Calculated properties

Crystal; Symmetry; Functional; Total magnetic moment per atom [μB per atom]
orthorhombic Ba2InLaSe5; Cmc21; r2SCAN+rVV10; 0.00